Computed values

According to r²SCAN, FeVTi2 (110) (P4/mmm) (t_film = 8.3 Å) has a DOS near E_F (about ±0.2 eV) of 0.989 states/eV per atom.
At the GAM level, CoSc2SiGe (010) (C2/m) (t_film = 5.9 Å) shows a DOS near E_F (about ±0.2 eV) of 0.926 states/eV per atom.
According to HISS+SOC, In3Pt2Y2 (C2/m) has a DOS near E_F (about ±0.2 eV) of 0.551 states/eV per atom.
At the PBEsol level, ZnCaSi (11-20) (P63/mmc) (t_film = 6.3 Å) shows a DOS near E_F (about ±0.2 eV) of 0.631 states/eV per atom.